Simulation summary

Compound  Symmetry  System  Method  Remark  Result
cubic La₂O₃  Ia3̄  Auᵢ  DD-RSH-CAM  the guest may have taken a host atom's site; this charge state isn't settled  minimum Au–O interatomic distance in charge state -1 2.48 Å
Dy2O3  Ia-3  Au on Dy's site, on the 24d site with 6 O neighbours at a mean 2.28 Å  DD-RSH-CAM  this charge state isn't settled  minimum Au–O interatomic distance in charge state -2 2.01 Å; displacement of Au from the lattice site in charge state -2 1.14 Å; minimum Au–O interatomic distance in charge state -4 2.44 Å; displacement of Au from the lattice site in charge state -4 1.23 Å